DFT results

r2SCAN on r2SCAN+rVV10 geometries gives a surface Si atom (bonded to 4 O, and to Cl of the adsorbate; 1.1 Å below the adsorbate-free surface's top heavy atom) beside intact adsorbed HfCp2Cl2 on dried amorphous SiO2, with strained, exposed Si and 1.4 free OH per nm² (coverage 0.69 per nm²) (remark: one small patch, and a learned potential made the glass; the surface is metastable, as it has a lower form) a ground-state Bader charge of Si of 3.18 e and a Q_Bader of Si (final state, incl. core-hole charge) of 3.16 e.
r2SCAN on r2SCAN+rVV10 geometries predicts that a surface Si atom (bonded to 3 Si, and to C of the adsorbate; 1.0 Å below the adsorbate-free surface's top heavy atom) beside intact adsorbed acetylacetone (enol) on bare Si(111), with adatoms and rest atoms (2×2) (coverage 0.65 per nm²) (remark: the real surface's full reconstruction is left out; at best metastable, as a reacted form is lower) has a ground-state Bader charge of Si of 0.78 e and a Q_Bader of Si (final state, incl. core-hole charge) of -0.94 e.
r2SCAN gives Ti on Si's site next to interstitial F in 4H-SiC in P63mc (4H polytype, charge -1, on the Si site with 4 C at 1.89 to 1.90 Å) a Si Bader charge averaged over 2 atoms located 3.9 Å from the center of the defect of 2.74 e and a Si Bader charge averaged over 2 atoms located 4.7 Å from the center of the defect of 2.75 e.
r2SCAN on r2SCAN+rVV10 geometries predicts that a surface Si atom (bonded to 3 N, and to F of the adsorbate; 0.4 Å below the adsorbate-free surface's top heavy atom; one of 2 alike) beside reacted SiF4 (split into F3Si (on N and Si) and F (on Si)) on clean β-Si3N4(0001) surface (surface coverage 0.67 nm⁻²) (remark: the surface is metastable, as it has a lower form; other products may be lower) has a ground-state Bader charge of Si of 3.05 e, a Q_Bader of Si (final state, incl. core-hole charge) of 2.98 e and a spread of initial-state Si 2p3/2 binding-energy shifts over like sites (maximum minus minimum) of 0.32 eV.
r2SCAN on r2SCAN+rVV10 geometries predicts that a Si atom (bonded to O and 3 C) of intact adsorbed SiMe3(OMe) on bare C54-TiSi2(001) (coverage 0.64 per nm²) (remark: the thin slab distorts; the surface is metastable, as it has a lower form; at best metastable, as a reacted form is lower; a bond of the surface opens) has a ground-state Bader charge of Si of 2.88 e.
r2SCAN on r2SCAN+rVV10 geometries predicts that a surface Si atom (bonded to Cl and 2 Ge, and to O of the adsorbate; 1.7 Å below the adsorbate-free surface's top heavy atom) beside reacted N2O (split into N2 (with no bond to the surface) and O (on Si)) on Cl/Si0.5Ge0.5(100)-(2×1) with two Cl per dimer, one on each atom (surface coverage 0.82 nm⁻²) (remark: one random arrangement of the alloy; other products may be lower) has a ground-state Bader charge of Si of 1.80 e and a Q_Bader of Si (final state, incl. core-hole charge) of 1.20 e.
r2SCAN on r2SCAN+rVV10 geometries predicts that a surface Si atom (bonded to 4 Ni and Si, and to N of the adsorbate; 0.2 Å above the adsorbate-free surface's top heavy atom) beside intact adsorbed HfCp(NMe2)3 on clean NiSi(010) slab (Miller indices referred to the Pnma cell with b shortest) (surface coverage 0.44 nm⁻²) (remark: the thin slab distorts; the surface is metastable, as it has a lower form) has a ground-state Bader charge of Si of 0.67 e and a Q_Bader of Si (final state, incl. core-hole charge) of -0.01 e.
r2SCAN on r2SCAN+rVV10 geometries predicts that a Si atom (bonded to 2 F, and to O of the surface) of intact adsorbed SiF2 on amorphous HfO2 with 6.7 OH per nm² (coverage 0.84 per nm²) (remark: one small patch, and a learned potential made the glass) has a ground-state Bader charge of Si of 1.72 e, a Q_Bader of Si (final state, incl. core-hole charge) of 2.17 e and an increase in the adsorbate's Bader electron population with the core hole (an overestimate of the charge transfer) of 0.28.
r2SCAN predicts that Si substituting for Ti at the cation-centred (111) coherent twin boundary in cubic TiN (titanium nitride) in No. 225 has a Q_Bader(Si), site nearest the fault plane of 2.38 e.
r2SCAN on r2SCAN+rVV10 geometries predicts that a Si atom (bonded to N and 3 C) of intact adsorbed SiMe3(NMe2) on uncovered (111) face of platinum (surface coverage 0.94 nm⁻²) has a ground-state Bader charge of Si of 2.83 e, a Q_Bader of Si (final state, incl. core-hole charge) of 2.03 e and an increase in the adsorbate's Bader electron population with the core hole (an overestimate of the charge transfer) of 0.41.